Simulation summary

Formula	Symmetry	Theory	Position of the reflectivity dip [nm]	Reflectivity at the dip [%]
Ba2CaPdO6	Fm-3m	r²SCAN	680	2